Computed values

Task: estimate the B3LYP-D4/C-PCM result for the transition state in the aqueous cleavage of the In-O bond of In(OH)2(H2O)-OZn(OH)(H2O)2 (a cluster model of an oxide of In, Ga, Zn or Sn, such as IGZO or ITO) by OH⁻ (3 further explicit waters, etchant at 1 mol/L, hydrolysis; at this point: In-O breaks).
Answer: In-O distance (bond to the leaving group) 3.021 Å and magnitude of the imaginary frequency 101 cm-1

Q: What does B3LYP-D4/C-PCM give for the second transition state in the aqueous cleavage of the In-O bond of In(OH)2(H2O)-OZn(OH)(H2O)2 (a cluster model of an oxide of In, Ga, Zn or Sn, such as IGZO or ITO) by H2O2 (keeping its O-O bond) (3 further explicit waters, etchant at 1 mol/L, a path on which the metal first binds the new group; at this point: H transfer)?
A: The In-O distance (bond to the leaving group) is 2.174 Å and the magnitude of the imaginary frequency is 698 cm-1.

Q: What does B3LYP-D4/C-PCM give for the third transition state in the aqueous cleavage of the In-O bond of In(OH)2(H2O)-OGa(OH)2(H2O) (a cluster model of an oxide of In, Ga, Zn or Sn, such as IGZO or ITO) by H3PO4 (3 further explicit waters, etchant at 1 mol/L, a path on which the metal first binds the new group; at this point: In-O breaks)?
A: The In-O distance (bond to the leaving group) is 3.478 Å and the magnitude of the imaginary frequency is 57 cm-1.

Q: What does B3LYP-D4/C-PCM give for the intermediate in the aqueous cleavage of the In-O bond of In(OH)2(H2O)-OZn(OH)(H2O)2 (a cluster model of an oxide of In, Ga, Zn or Sn, such as IGZO or ITO) by F⁻ (3 further explicit waters, etchant at 1 mol/L, a path on which the metal first binds the new group; at this point: with the bond whole and a new group other than water on the metal)?
A: The In-O distance (bond to the leaving group) is 2.147 Å, the In-F distance (new bond) is 2.201 Å and the angle between the new bond and the bond to the leaving group is 82 degrees.

Q: What does B3LYP-D4/C-PCM give for the first transition state in the aqueous cleavage of the In-O bond of In(OH)2(H2O)-OGa(OH)2(H2O) (a cluster model of an oxide of In, Ga, Zn or Sn, such as IGZO or ITO) by HF2⁻ (3 further explicit waters, etchant at 1 mol/L, a path on which the metal first binds the new group; at this point: In-F forms and In-O breaks)?
A: The In-O distance (bond to the leaving group) is 2.233 Å, the magnitude of the imaginary frequency is 112 cm-1, the In-F distance (forming bond) is 2.578 Å and the angle between the forming bond and the bond to the leaving group is 64 degrees.

Task: estimate the ωB97X-D3(BJ) result for gaseous In(OAc)⁺ (doublet, cation of: (acetato)indium).
Answer: In-O distance (center to ligand) 2.150 Å and O-In-O angle 61 degrees

Task: estimate the B3LYP-D4/C-PCM result for the second transition state in the aqueous cleavage of the In-O bond of In(OH)2(H2O)-OIn(OH)2(H2O) (a cluster model of In2O3) by HO2⁻ (keeping its O-O bond) (3 further explicit waters, etchant at 1 mol/L, a path on which the metal first binds the new group; at this point: 2 H transfers).
Answer: In-O distance (bond to the leaving group) 2.172 Å and magnitude of the imaginary frequency 1047 cm-1

Task: estimate the B3LYP-D4/C-PCM result for the second transition state in the aqueous cleavage of the In-O bond of In(OH)2(H2O)-OSn(OH)3 (a cluster model of an oxide of In, Ga, Zn or Sn, such as IGZO or ITO) by HF2⁻ (3 further explicit waters, etchant at 1 mol/L, a path on which the metal first binds the new group; at this point: In-F forms).
Answer: In-O distance (bond to the leaving group) 2.160 Å, magnitude of the imaginary frequency 107 cm-1, In-F distance (forming bond) 2.856 Å and angle between the forming bond and the bond to the leaving group 87 degrees